Computed values

formula & case & functional & remark & thermodynamic charge transition level ε(+3/+2) referenced to the GaAs valence band maximum [eV] & thermodynamic charge transition level ε(+3/+1) referenced to the GaAs valence band maximum [eV] & thermodynamic charge transition level ε(+2/+1) referenced to the GaAs valence band maximum [eV] \\
\hline
missing As atom near the interface of a HfO2 film on GaAs(110) & at 5.0 Å into GaAs off interface 1, the GaAs (110) upper face bordering HfO2, with bonds to 4 Ga & TASK & one site in one model; one charge is only metastable; the same calculation in HSE06 missed its lab check & -0.12 & -0.33 & -0.54 \\